B$_{2}$NP (No. 115) by DFT-PBEsol (remark: doubtful: it includes the strain energy of another functional's geometry) -> energy of mixing ΔE$_{mix}$ (reference states: BN and BP, both in space group F-43m) 532.1 meV/atom